First-principles data

bare Ni(111), ordered monolayer of the carboxylic acid C11H5F17O2 (R-COOH → RCOO* + ½ H2, R = 1H,1H,2H,2H-perfluorodecyl), 2.75 molecules per nm², 1 per cell by BEEF-vdW on rev-vdW-DF2 geometries (remark: not checked against measurements; uncertain by about 0.2 μB) -> spin moment change Δms of the FM slab on coating 0.1 μB per molecule